DFT results

- InCuAu2 (space group Pmmm): MACE-MPA-0 (machine-learned potential) VRH shear modulus G 17.03 GPa, Young's modulus (Voigt–Reuss–Hill average) 48.47 GPa, highest Γ-point phonon frequency of the simulation cell 146.2 cm⁻¹, Hill-averaged Poisson ratio 0.423, longitudinal wave velocity of the polycrystalline aggregate 3.067 km/s, polycrystalline shear wave velocity 1.120 km/s